First-principles data

clean Cu(111) versus hydroxylated monoclinic ZrO2(-111) with bridging OH at 4.5 per nm², initial uptake of HfCl4 after the inhibitor (dimethylamino)trimethylsilane (100 Pa; a layer with a one-molecule gap in each cell wherever it stays), 10 Pa precursor partial pressure
functional: transition-state theory on rev-vdW-DF2//r2SCAN+rVV10 (no better than guessing on published processes)
remark: this method missed its lab check on sticking probabilities; first steps on ideal surfaces, not a film's selectivity; the limits are for a further step that takes 1 s or no time; this approach missed its lab check on selectivity
lower bound on log10 of the ratio of uptake rates, Cu(111) to ZrO2, at 150 °C: -8.8
maximum log10 ratio of uptake rates, Cu(111) over ZrO2, at 150 °C (upper bound): 0.0